Calculated properties

ruthenium palladium silicide RuPdSi4 in R-3m, Ga-for-Si substitution (GaSi) (10-fold site), substituted fraction x = 1/16 | DFT (r2SCAN) | density of states within about 0.4 eV of the Fermi energy 0.376 states/eV per atom
Hf2ZrCN2 in P-3m1, neutral O interstitial defect (O_i), simulation box of 24 atoms | AM05 | density of states within about 0.4 eV of the Fermi energy 0.196 states/eV per atom
titanium molybdenum nitride TiMoN2 in P-6m2, (0001) biaxial strain, ε_∥ = +0.8% | revPBE | density of states within about 0.4 eV of the Fermi energy 0.350 states/eV per atom
cubic CoZrF6 in Fm-3m, Ta substituting for Zr, 1 in 4 | DFT-PBEsol | density of states within about 0.4 eV of the Fermi energy 0.455 states/eV per atom | spin polarisation near the Fermi level -99.99 % | M_tot per cell 11 Bohr magnetons | maximum site-projected spin moment 2.475 Bohr magnetons
PtSSe in C2/m, Sb-for-Pt substitution (SbPt) (next to 2 S and 4 Se), 12.5% Sb doping | PBE+D3(BJ) (remark: doubtful) | density of states within about 0.4 eV of the Fermi energy 0.246 states/eV per atom
hafnium tungsten oxide HfWO4 in Cmmm | DFT-PBE (remark: doubtful) | density of states within about 0.4 eV of the Fermi energy 0.598 states/eV per atom
Zr2CO in P4/mmm, neutral Zr vacancy (next to 4 C and 2 O), 32-atom cell | DFT (r2SCAN) | density of states within about 0.4 eV of the Fermi energy 0.311 states/eV per atom
tantalum tungsten sulfide TaWS4 in P-3m1, neutral antisite S on the Ta sublattice (STa), simulation box of 36 atoms | r2SCAN+rVV10 | density of states within about 0.4 eV of the Fermi energy 0.268 states/eV per atom